compound & symmetry & functional & CBM effective mass [mₑ] \\
\hline
C8H9Cl2NO4 & P-1 & r2SCAN+rVV10 & 6.30 \\